Calculated properties

crystal & symmetry & case & method & remark & result \\
\hline
a-InGaZnO4 at a low density of 5.24 g/cm³ & - & O atom (neighbours Ga at 1.79 Å (which has 3 O), Zn at 2.03 Å (4 O), In at 2.14 Å (3 O); 2.65 Å from the defect) at an O vacancy holding one H (charge 0; as H on metal; the missing O was bonded to 2 Ga and 1 Zn; nearest metals Ga at 1.8 Å, Ga at 1.8 Å, In at 3.0 Å, Zn at 3.1 Å and Zn at 4.0 Å) & HSE06 on r2SCAN geometries & not checked against measurements; a learned potential made the glass; this form is never the stable one in HSE06 & one-third of the trace of the ¹⁷O hyperfine tensor -47.5 MHz; smallest-magnitude ¹⁷O A-tensor principal component -36.5 MHz; principal value of A(¹⁷O) with the second-largest magnitude -37.2 MHz; ¹⁷O hyperfine principal value (largest in magnitude) -68.9 MHz \\
Ag(111) (clean surface) & - & ordered monolayer of the phosphonic acid C6H2F5O3P (R-PO(OH)2 → RPO3H* + ½ H2, R = pentafluorophenyl), surface density 2.78 molecules per nm², 1 in each cell & rev-vdW-DF2 & this kind of calculation missed its lab check; such changes were mostly too negative & change in work function after coating (Δφ) 0.72 eV \\
a-In-Zn-O (cation ratio In:Zn = 1:5) & - & O atom (neighbours Zn at 1.96 Å (which has 4 O), Zn at 1.97 Å (4 O), Zn at 2.09 Å (5 O), In at 2.10 Å (5 O)), undefected host, quenched structure no. 4 & HSE06 ΔSCF on r2SCAN geometries & not checked against measurements; a learned potential made the glass & O 1s BE shift vs. mean O BE of the defect-free film -0.42 eV \\
Al2O3 film on the Al0.25Ga0.75N(0001) substrate & - & added F atom (bonded to 1 Al at 1.91 Å; 1.4 Å into the Al0.25Ga0.75N from the interface at the Ga face (0001) of Al0.25Ga0.75N) at an N vacancy with added F (charge +2; 1.4 Å into the Al0.25Ga0.75N from the interface at the Ga face (0001) of Al0.25Ga0.75N) in a stack & HSE06 hybrid DFT & one small model of the interface; the glass has partly ordered & ground-state intrinsic atomic orbital (IAO) charge on the fluorine atom -0.46 e \\
neutral Si–Ge bond hydrolysis in SiH2(GeH3)–GeH3 (SiGe cluster model) in water & - & associative route in pure H₂O, 6 explicit waters in addition to the reactants & r2SCAN-D4/SMD//B3LYP-D4 & this method missed its lab check; ωB97M-V's barriers for Ge and SiGe are far above those from measured etch rates & Gibbs free energy barrier at 25 °C (largest rise from the reactants or any preceding minimum) 97.3 kJ mol⁻¹; log10 of the Eyring rate constant per bond (s⁻¹) in pure water at 25 °C -4.2 \\
monolayer SnGeSSe adopting the SnS structure, with Ge and Se located above Sn and S & - & with the off-centring along the diagonal, lattice relaxed independently & DFT-LDA & not checked against measurements & relative energy (polar phase set to zero) 3.66 meV per 4-atom cell \\
Mg3CdTe4 & P-43m & Pb on Mg's site, an ordered alloy & r2SCAN+rVV10 with HSE06 band edges & spin-orbit coupling matters here, and is left out; a charge may not be stable; the host's gap may be too narrow & (2+/+) charge transition level above the VBM 0.28 eV; (2+/+) charge transition level below the CBM 2.47 eV \\
β-Si3N4(0001) substrate with 6.0 OH sites/nm² and 6.0 NH sites/nm² & - & ordered monolayer of the silanetriol C11H24O3Si (O-H* + R-Si(OH)3 → O-Si(OH)2R* + H2O, R = undec-10-enyl), surface density 4 molecules per nm², 2 in each cell & optB88-vdW on rev-vdW-DF2 geometries & not checked against measurements; the silanes aren't cross-linked; the uncoated surface has a lower, rebuilt form & grafting energy per molecule from the vapour onto the ungrafted surface (favourable when negative) -1.44 eV \\
MgZnO2:Ga (Pmc2₁, No. 26) with Ga substituting for 3.12% of the Mg (6.6×10²⁰ cm⁻³) & - & atomically ordered alloy, neutral dopants on a regular lattice, r2SCAN cell of the dopant-free crystal, SOC off & r2SCAN meta-GGA & not checked against measurements & rms electron–impurity matrix element times supercell volume at momentum transfer 0.56 Å⁻¹, 0.78 eV from the band edge 110 eV Å³ \\
Si–Si bond rupture on H₂O attack in aqueous medium (silicon represented by the cluster SiF3–SiH2OH) & - & associative route in pure H₂O, 3 explicit waters in addition to the reactants & DLPNO-CCSD(T)/CBS//B3LYP-D4 plus ωB97M-V/SMD solvation & this method missed its lab check & Gibbs energy change ΔG for forming the prereaction complex from the separated reactants at 25 °C 18.7 kJ mol⁻¹; G(TS1) − G(separated reactants) for Si–O bond formation with H transfer at 25 °C 47.8 kJ mol⁻¹; ΔG for forming the first intermediate, an adduct, from the separate reactants at 25 °C 21.6 kJ mol⁻¹; free energy of the Si–Si cleavage transition state TS2 at 25 °C relative to the reactants at infinite separation 99.4 kJ mol⁻¹; ΔG of the second intermediate vs. separated reactants (bond broken, new group bound to the center, 25 °C) 72.9 kJ mol⁻¹; G_rel of the 3rd TS (2 H transfers, T = 25 °C, separated reactants as reference) 92.4 kJ mol⁻¹ \\
bare Al(111) & - & ordered monolayer of the alkyne C20H38 (R-C≡CH → RCC* + ½ H2, R = octadecyl), 4.15 molecules per nm², 2 per cell & rev-vdW-DF2 & not checked against measurements & bare-surface work function Φ0 4.25 eV \\
Bi_5/Si(100)-p(2×2), clean, asymmetric dimers & - & unreacted with the surface & rev-vdW-DF2 & the same calculation in r2SCAN+rVV10 missed its lab check & heaped or upright minus flat-lying energy difference 0.86 eV \\